DFT results

Compound; Space group; System; Method; Remark; Result
ordered Hf0.5Zr0.5O2; P-4m2, no. 115; -; HSE03; -; theoretical energy gap 5.63 eV
GaAlAsSb; Pmm2, no. 25; under uniaxial strain of -1% in the [100] direction; PBE; -; volume per atom 26.7 Å3/atom
SnReSe4; P2/m, no. 10; -; rev-vdW-DF2; -; "electronic DOS in a window of about ±0.2 eV centered on the Fermi energy 0.656 states/eV per atom; spin polarisation in the vicinity of the Fermi level 17.74 %; largest atomic spin magnetic moment 0.746 μ_B"
Rb4Cd3MnF12; R-3m, no. 166; -; PBE+U; -; formation energy from the elements -2.76 eV per atom
InS; -; sheet, +0.75% uniaxial strain in its plane, at right angles to a shortest lattice vector; PBEsol; -; electron affinity 4.50 eV
BaCaTi2O6; Pmm2, no. 25; -; rSCAN; -; theoretical minimum vertical band gap 3.142 eV
KNaH2S2; Pm; -; PBE; -; theoretical minimum vertical band gap 2.867 eV
ordered Sc0.5Al0.5N; C2/m, no. 12; -; LDA; -; average electron effective mass 0.33 m0
TlBiS2; R-3m; -3.6% uniaxial strain along [11-20], other dimensions held; PET-OMat-S (machine-learned potential); -; softest optical mode frequency at q = 0 (negative if unstable) 37.25 cm^-1
HfZr2N3; Cmmm; -; r2SCAN; doubtful: it includes the strain energy of another functional's geometry; formation energy from the elements -1.98 eV per atom
Li2TaNbO6; P4/m, no. 83; pressure: 6 GPa; PBEsol; -; theoretical minimum vertical band gap 2.197 eV
NbZr2TiO8; C222; -; MACE-MPA-0 (machine-learned potential); without LO-TO splitting; top zone-centre optical mode 675 cm^-1